DFT results

formula & symmetry & functional & remark & result \\
\hline
LiAgSc2Se4 & I-4 & r2SCAN & doubtful & hole mass (harmonic mean over directions) 1.903 m_e \\
Fe$_6$GaGe & P$\bar{6}$m2 & r2SCAN & - & volume 12.2 Å³ per atom \\